Simulation summary

r2SCAN+SOC run on MoB2 [#59] finished: density of states within about 0.2 eV of the Fermi level = 0.190 states/eV per atom
WC run on ZrCdCu2S2Se2 [#42] (remark: doubtful: it includes the strain energy of another functional's geometry) finished: formation energy = -0.66 eV per atom
PBEsol run on IrCo2GeSi2 [P4mm] finished: volume = 11.8 Å³ per atom
DD-RSH-CAM+SOC run on Pb2ScLiO6 [#146] finished: calculated smallest direct gap = 2.869 eV
PBEsol run on Al2Ga2InP5 [#119], fixed InGa2Al2As5 cell (remark: without LO-TO splitting) finished: highest zone-center phonon = 396 cm⁻¹
BEEF-vdW run on Ga3BP4 [#160] finished: volume = 18.7 Å³ per atom
r2SCAN run on Zn2Au2Ba3As4 [#164], +3% strain applied along the [1-100] axis finished: lowest optical phonon at the zone centre (negative if imaginary) = 33.82 cm⁻¹
r2SCAN run on Co3AlGe2 [#191] finished: formation energy = -0.15 eV per atom